{"formula": "Ba6NiCu", "sg": "P-31c", "xc": "DFT (r2SCAN)", "bulk elastic modulus [GPa]": 12}
{"formula": "CrAu3", "sg": "I4/mmm", "xc": "DFT-PBEsol", "bulk elastic modulus [GPa]": 162}
{"formula": "rhombohedral AgSbO2", "sg": "R-3m", "xc": "DFT-PBEsol", "frequency of the lowest Γ-point optical mode (negative values denote imaginary frequencies) [cm^-1]": -152.1}
{"formula": "orthorhombic Mo2Co3Si4", "sg": "Imm2", "xc": "MACE-MPA-0 (machine-learned potential)", "remark": "without LO-TO splitting", "ω_max(Γ) [cm^-1]": 340}
{"formula": "triclinic C17H10N5O8S4", "sg": "P-1", "xc": "optB86b-vdW", "remark": "doubtful", "reciprocal of the direction-averaged inverse hole effective mass [m₀]": 2.943}
{"formula": "cubic Co7In", "sg": "Fm-3m", "xc": "DFT (r2SCAN)", "atomic volume [Å3/atom]": 12.1}
{"formula": "Nb4MoIr3", "sg": "I4/mmm", "xc": "PET-OMat-S (machine-learned potential)", "atomic volume [Å3/atom]": 16.6}
{"formula": "tetragonal YbPd2Pt", "sg": "P4/mmm", "case": "+1.6% (001) biaxial strain", "xc": "DFT (r2SCAN)", "remark": "doubtful", "average Fermi velocity [10⁵ m/s]": 0.693, "average in-plane normal stress (+ tensile, − compressive) [GPa]": 2.671}
{"formula": "kesterite Cu2ZnSnSe4", "case": "+4.5% [100]/[001] shear strain", "xc": "SOGGA", "E_strained − E_unstrained [meV atom⁻¹]": 4.946, "shear stress τ [GPa]": 1.583}
{"formula": "Hf3ScBi2As2", "sg": "P3m1", "xc": "PET-OMAD-S (machine-learned potential)", "remark": "without LO-TO splitting", "ω_max(Γ) [cm^-1]": 254}
{"formula": "orthorhombic Nb2Fe7", "sg": "Fmmm", "xc": "DFT-PBEsol", "spin polarization near the Fermi level [%]": -0.40, "maximum atom-resolved spin moment [Bohr magnetons]": 1.953}
{"formula": "hexagonal Fe3Sn", "sg": "P63/mmc", "case": "same cell size and shape as Fe3Ga", "xc": "PBEsol+DMFT", "calculated band gap [eV]": 0.00}
{"formula": "orthorhombic C18Br6", "sg": "Fdd2", "case": "pressurized to 4.5 GPa", "xc": "evGW@r²SCAN", "calculated band gap [eV]": 2.31}
{"formula": "Al4Ir3RhCo2", "sg": "Amm2", "xc": "DFT-PBEsol", "atomic volume [Å3/atom]": 12.7}
{"formula": "rhombohedral Ag2In2SnSb", "sg": "R3m", "xc": "r²SCAN+rVV10", "ΔE_f [eV per atom]": 0.04}
{"formula": "tetragonal Cr2NiAg", "sg": "P4/mmm", "xc": "PET-OMat-S (machine-learned potential)", "ΔE_f [eV per atom]": 0.47}
{"formula": "tetragonal Mn2CuGe", "sg": "P4/mmm", "case": "parallel spin alignment", "xc": "DFT (LDA)", "calculated band gap [eV]": 0.00}
{"formula": "orthorhombic TiMoNiGa5", "sg": "Pmm2", "xc": "mBEEF", "density of states N(E) averaged over approximately E_F ± 0.2 eV [states/eV per atom]": 0.622}
{"formula": "Fe2Te", "sg": "Cmcm", "xc": "hybrid DFT (HSE06)", "net spin moment [μB/atom]": 1.85}
{"formula": "orthorhombic Pb3SnS4", "sg": "Cmmm", "xc": "hybrid DFT (HSE06)", "E − E(C2/m order, 42% unlike pairs) [meV atom⁻¹]": 0.490}
{"formula": "tetragonal CoPtPdCu", "sg": "P4mm", "case": "parallel spin alignment", "xc": "rev-vdW-DF2", "net spin moment [μB/atom]": 0.62}
{"formula": "tetragonal MnBiO4", "sg": "I41/amd", "case": "90° spiral magnetic order", "xc": "DFT-PBEsol", "average nearest-neighbor distance ⟨d_NN⟩ [Å]": 1.815}
{"formula": "Cu2SiSe2S", "sg": "Cmc21", "xc": "r²SCAN+rVV10", "calculated band gap [eV]": 1.10}
{"formula": "orthorhombic SiCl2F3I", "sg": "Cmce", "case": "pressurized to 0.5 GPa", "xc": "r²SCAN+D4+SOC", "CBM effective mass [m₀]": 1.69}
{"formula": "tetragonal Ba2LaCr3O8", "sg": "P4/mmm", "xc": "PBE+U", "a [Å]": 4.013, "length of lattice vector c [Å]": 11.93}
{"formula": "tetragonal Ca2HfO4", "sg": "I4/mmm", "xc": "B3PW91", "calculated E_g^dir [eV]": 5.733}
{"formula": "C46H26Br6N8O12", "sg": "P-1", "xc": "r²SCAN0", "calculated band gap [eV]": 3.08}
{"formula": "monoclinic MoCrSb4", "sg": "Cm", "xc": "DFT (r2SCAN)", "atomic volume [Å3/atom]": 21.9}
{"formula": "Ir2VAl", "sg": "Fm-3m", "case": "on the lattice of Mn2VAl", "xc": "vdW-DF-cx", "calculated band gap [eV]": 0.00}
{"formula": "monoclinic PtI2Br", "sg": "C2/c", "case": "-2% (001) biaxial strain", "xc": "r²SCAN0", "calculated band gap [eV]": 1.83}
{"formula": "rhombohedral La2Te2S", "sg": "R-3m", "case": "+1.5% (0001) biaxial strain", "xc": "r²SCAN+D3(BJ)", "CBM effective mass [m₀]": 0.65}
{"formula": "V2FeIr9", "sg": "P4/mmm", "xc": "DFT-PBEsol", "remark": "not the ground state", "aggregate shear-wave velocity V_S [km s⁻¹]": 3.380, "Θ_D (elastic) [K]": 467.2}